Computed values

Q: What does ωB97M-V//ωB97X-D3(BJ) give for S(OH)(g) dissociating to S(g) and OH(g) (remark: not checked against measurements)?
A: The bond dissociation energy at 0 K is 3.37 eV.

Q: What does B2GP-PLYP-D3(BJ)//ωB97X-D3(BJ) give for the gas-phase dissociation Al(CH2tBu)Cl2 → AlCl2 + CH2tBu (remark: not checked against measurements)?
A: The bond dissociation energy at 0 K is 3.38 eV.

Task: estimate the PBE0-D3(BJ)//ωB97X-D3(BJ) result for the reaction V(CF3)Cl3(g) → VCl3(g) + CF3(g) (remark: not checked against measurements).
Answer: bond dissociation energy at 0 K 1.46 eV

Task: estimate the PBE0-D3(BJ)//ωB97X-D3(BJ) result for the gas-phase dissociation Ni(CO)2(NMe3) → Ni(CO)2 + NMe3 (remark: not checked against measurements).
Answer: bond dissociation energy at 0 K 1.01 eV

Q: What does PBE0-D3(BJ)//ωB97X-D3(BJ) give for the gas-phase dissociation ZrEtCl3 → ZrEtCl2 + Cl (remark: not checked against measurements)?
A: The bond dissociation energy at 0 K is 5.02 eV.

Q: What does ωB97M-V//ωB97X-D3(BJ) give for the unimolecular decomposition of WOF(g) to WO(g) and F(g) (remark: not checked against measurements; a ground state's spin is unsure)?
A: The bond dissociation energy at 0 K is 5.77 eV.

Task: estimate the ωB97M-V//ωB97X-D3(BJ) result for the gas-phase dissociation GeMe(OMe)3 → GeMe(OMe)2 + OCH3 (remark: not checked against measurements).
Answer: bond dissociation energy at 0 K 3.91 eV

Task: estimate the ωB97M-V//ωB97X-D3(BJ) result for the unimolecular decomposition of CHClBr2(g) to CHBr2(g) and Cl(g) (remark: not checked against measurements).
Answer: bond dissociation energy at 0 K 3.21 eV

Q: What does r2SCAN-D4//ωB97X-D3(BJ) give for the gas-phase dissociation Sn(NEtMe)2 → Sn(NEtMe) + NEtMe (remark: not checked against measurements)?
A: The bond dissociation energy at 0 K is 2.35 eV.

Task: estimate the PBE0-D3(BJ)//ωB97X-D3(BJ) result for the unimolecular decomposition of CF3SH(g) to CF2SH(g) and F(g) (parent molecule: trifluoromethanethiol) (remark: not checked against measurements).
Answer: bond dissociation energy at 0 K 5.01 eV

Q: What does B2GP-PLYP-D3(BJ)//ωB97X-D3(BJ) give for the gas-phase dissociation SiH3Me → SiH3 + CH3 (remark: not checked against measurements)?
A: The bond dissociation energy at 0 K is 3.68 eV.

Q: What does B2GP-PLYP-D3(BJ)//ωB97X-D3(BJ) give for the gas-phase dissociation HfF3(NH2) → HfF3 + NH2 (remark: not checked against measurements)?
A: The bond dissociation energy at 0 K is 4.63 eV.

Task: estimate the ωB97M-V//ωB97X-D3(BJ) result for the gas-phase dissociation HNsBu2 → CH3CH2CHNHCH(CH3)CH2CH3 + CH3 (parent molecule: di-sec-butylamine) (remark: not checked against measurements).
Answer: bond dissociation energy at 0 K 3.42 eV

Task: estimate the r2SCAN-D4//ωB97X-D3(BJ) result for the unimolecular decomposition of MoCl5(OH)(g) to MoCl4(OH)(g) and Cl(g) (remark: not checked against measurements).
Answer: bond dissociation energy at 0 K 1.65 eV

Q: What does B2GP-PLYP-D3(BJ)//ωB97X-D3(BJ) give for homolytic cleavage of the Li–F bond in gaseous LiF (remark: not checked against measurements)?
A: The bond dissociation energy at 0 K is 5.82 eV.

Task: estimate the B2GP-PLYP-D3(BJ)//ωB97X-D3(BJ) result for the gas-phase dissociation SnF(OH)2 → SnF(OH) + OH (remark: not checked against measurements).
Answer: bond dissociation energy at 0 K 1.59 eV

Task: estimate the r2SCAN-D4//ωB97X-D3(BJ) result for the unimolecular decomposition of ClCN(g) to CCl(g) and N(g) (parent molecule: cyanogen chloride) (remark: not checked against measurements).
Answer: bond dissociation energy at 0 K 7.72 eV

Q: What does B2GP-PLYP-D3(BJ)//ωB97X-D3(BJ) give for the gas-phase dissociation MgH(OEt) → MgH + OEt (remark: not checked against measurements; a structure keeps a stray imaginary mode)?
A: The bond dissociation energy at 0 K is 4.17 eV.

Q: What does ωB97M-V//ωB97X-D3(BJ) give for the gas-phase dissociation ScCl3(NHMe2) → ScCl3 + HNMe2 (remark: not checked against measurements)?
A: The bond dissociation energy at 0 K is 1.80 eV.

Task: estimate the r2SCAN-D4//ωB97X-D3(BJ) result for the unimolecular decomposition of IrCl2Br(g) to IrCl2(g) and Br(g) (remark: not checked against measurements).
Answer: bond dissociation energy at 0 K 2.29 eV

Q: What does ωB97M-V//ωB97X-D3(BJ) give for the unimolecular decomposition of BHF2(g) to BF2(g) and H(g) (remark: not checked against measurements)?
A: The bond dissociation energy at 0 K is 4.67 eV.

Q: What does B2GP-PLYP-D3(BJ)//ωB97X-D3(BJ) give for the gas-phase dissociation BHMe2 → BMe2 + H (remark: not checked against measurements)?
A: The bond dissociation energy at 0 K is 4.34 eV.

Task: estimate the B2GP-PLYP-D3(BJ)//ωB97X-D3(BJ) result for the reaction GeH(NH2)(g) → GeH(g) + NH2(g) (remark: not checked against measurements).
Answer: bond dissociation energy at 0 K 3.76 eV

Task: estimate the B2GP-PLYP-D3(BJ)//ωB97X-D3(BJ) result for the unimolecular decomposition of NH2Br(g) to NH2(g) and Br(g) (remark: not checked against measurements).
Answer: bond dissociation energy at 0 K 2.03 eV

Task: estimate the r2SCAN-D4//ωB97X-D3(BJ) result for the gas-phase dissociation Zr(CF3)(OMe)3 → Zr(CF3)(OMe)2 + OCH3 (remark: not checked against measurements).
Answer: bond dissociation energy at 0 K 4.69 eV

Q: What does ωB97M-V//ωB97X-D3(BJ) give for the reaction HfF2(NH2)(g) → HfF2(g) + NH2(g) (remark: not checked against measurements; the spin-orbit correction may lower a closed shell slightly too much)?
A: The bond dissociation energy at 0 K is 4.31 eV.

Q: What does r2SCAN-D4//ωB97X-D3(BJ) give for the unimolecular decomposition of NbOCl3(g) to NbOCl2(g) and Cl(g) (remark: not checked against measurements)?
A: The bond dissociation energy at 0 K is 4.61 eV.

Task: estimate the PBE0-D3(BJ)//ωB97X-D3(BJ) result for the reaction ZrCl(OH)3(g) → ZrCl(OH)2(g) + OH(g) (remark: not checked against measurements).
Answer: bond dissociation energy at 0 K 5.24 eV

Q: What does B2GP-PLYP-D3(BJ)//ωB97X-D3(BJ) give for the gas-phase dissociation MnBr(CO) → Mn(CO) + Br (remark: not checked against measurements; spin-contaminated; a ligand is only loosely held, with no true bond)?
A: The bond dissociation energy at 0 K is 3.14 eV.

Q: What does r2SCAN-D4//ωB97X-D3(BJ) give for the unimolecular decomposition of Si(CF3)Cl3(g) to Si(CF3)Cl2(g) and Cl(g) (remark: not checked against measurements)?
A: The bond dissociation energy at 0 K is 4.61 eV.

Task: estimate the PBE0-D3(BJ)//ωB97X-D3(BJ) result for the gas-phase dissociation ZrF4(OMe2) → ZrF4 + Me2O (remark: not checked against measurements).
Answer: bond dissociation energy at 0 K 0.78 eV

Task: estimate the PBE0-D3(BJ)//ωB97X-D3(BJ) result for the gas-phase dissociation W(C2H4)(CO)5 → W(C2H4)(CO)4 + CO (remark: not checked against measurements).
Answer: bond dissociation energy at 0 K 1.68 eV